DFT results

A surface Ga atom (bonded to 3 O, and to Cl of the adsorbate; 0.2 Å below the adsorbate-free surface's top heavy atom) beside intact adsorbed SiMe3Cl on bare β-Ga₂O₃ (010) surface (coverage 0.73 × 10¹⁴ cm⁻²) was studied in r2SCAN ΔSCF on r2SCAN+rVV10 geometries (remark: its lab check passed, but had no case like this; the surface is metastable, as it has a lower form; its calibration, in a metal, may not carry over; at best metastable, as a reacted form is lower), where its Ga 2p3/2 BE (vs. E_vac of the adsorbate-free surface, one-point calibration to experiment) equals 1123.35 eV.